Simulation summary

Crystal  System  Theory  Remark  Pt-Cl distance in the transition state (breaking bond) [Å]  Net Bader charge on the adsorbate in the transition state [e]  Zero-point correction to the forward barrier [eV]
the reaction PtCl2(CO)2* → PtCl(CO)2* + Cl* on Si-terminated PtSi(011) (axes b < a < c) precovered with 15.8 Si per nm²  1.58 nm² cell  rev-vdW-DF2  the barrier may be too high, as the path starts above the reactants' lowest state; the saddle has no imaginary mode on a rigid slab; the search may have missed a lower arrangement of the layer; the saddle is mainly another motion than the bond's breaking  2.39  -1.34  -0.03